otherwise H-covered Si(001)-2×1, band of the umbrella of SiH3 bonded to Si (2 modes per cell) at the reacting site after the step Si2H6(g) → SiH3* + SiH3* (at the two atoms of one dimer (bare Si and bare Si)), 2.4 nm² cell by r2SCAN+rVV10 (remark: the product may have lower forms) → harmonic wavenumber of the band's lowest mode 850 cm-1, harmonic wavenumber of the band's highest mode 866 cm-1, harmonic wavenumber (as seen by a field normal to the surface) 866 cm-1, harmonic wavenumber (as seen by a field parallel to the surface) 850 cm-1
amorphous SiO$_2$ surface carrying 4.1 × 10¹⁴ OH/cm², band of the bend of OH bonded to Si (mixed with the Si-O stretch of OH bonded to Si; the higher in wavenumber of 2 such; 2 modes per cell) at the reacting site before the step O-H* + O-MoCl4* → (O)2MoCl3* + HCl (earlier: MoCl5 binds at O-H and loses Cl as HCl), cell area 1.5 nm² by r2SCAN+rVV10 (remark: such values missed their lab check in r2SCAN+rVV10; one small patch, and a learned potential made the glass) → harmonic wavenumber of the band's lowest mode 877 cm-1, harmonic wavenumber of the band's highest mode 896 cm-1
a-Si$_3$N$_4$ surface (4.3 NH$_2$ nm⁻², 4.3 NH nm⁻²), band of the Si-N stretch of NH2 bonded to Si (mixed with the motion of the slab's own bonds; wag of NH2 bonded to Si; 6 modes per cell), cell area 1.2 nm² by r2SCAN+rVV10 (remark: such values missed their lab check in r2SCAN+rVV10; one small patch, and a learned potential made the glass) → harmonic wavenumber of the band's lowest mode 774 cm-1, harmonic wavenumber of the band's highest mode 850 cm-1, harmonic wavenumber (as seen by a field normal to the surface) 832 cm-1, harmonic wavenumber (as seen by a field parallel to the surface) 797 cm-1